| Compound | Symmetry | Theory | Result |
|---|---|---|---|
| tetragonal KCo₂S₂ | I4/mmm | r²SCAN | interband imaginary permittivity ε″ at 0.5 eV 0.05; interband imaginary permittivity ε″ at 0.75 eV 0.72; interband imaginary permittivity ε″ at 1 eV 3.5; interband imaginary permittivity ε″ at 1.25 eV 7.4; interband imaginary permittivity ε″ at 1.5 eV 5.1; interband imaginary permittivity ε″ at 2 eV 3.1 |
| monoclinic Sr₂Al₂Ge₂P | C2/m | r²SCAN | interband imaginary permittivity ε″ at 3 eV 15; interband imaginary permittivity ε″ at 5 eV 8.6 |
| tetragonal SrPbBr₂F₂ | P4mm | r²SCAN | principal component of the electric field gradient at the strontium site 3.20 ×10²¹ V/m²; EFG asymmetry (Sr) 0.00; size of the Sr NMR quadrupolar coupling C_Q 23.6 MHz; highest zero-field quadrupole resonance frequency of the Sr nuclei 3.94 MHz; principal component of the electric field gradient at the lead site 7.57 ×10²¹ V/m²; EFG asymmetry (Pb) 0.00 |
| monoclinic ZnIn | P2₁/m | r²SCAN | L* value 92; colour parameter a* 0.00; b* value -2; chroma C* 2 |
| MgGa | C2/m | r²SCAN | 4s orbital population per Ga atom (occupied states) 1.5; gallium 4s band centre (filled states only, Fermi level at zero) -5.99 eV; 4p orbital population per Ga atom (occupied states) 2.8; gallium 4p band centre (filled states only, Fermi level at zero) -3.17 eV |
| Ba7Bi2SbO2 | I4/mmm | r2SCAN+rVV10 | real relative permittivity (n² − k²) at 633 nm 9.6; imaginary permittivity ε″ at 633 nm 4.5 |
| monoclinic K₂PbHgO₄ | P2/m | r²SCAN | average volume per atom 15.9 Å³/atom |
| monoclinic C₁₂H₁₆O₂ | P2₁/c | r2SCAN+rVV10 | 2p orbital population per C atom (occupied states) 2.8; normalized first moment of the occupied C 2p projected density of states about the VBM -4.71 eV; 1s orbital population per H atom (occupied states) 0.7; normalized first moment of the occupied H 1s projected density of states about the VBM -4.98 eV; 2p orbital population per O atom (occupied states) 4.6; normalized first moment of the occupied O 2p projected density of states about the VBM -3.34 eV |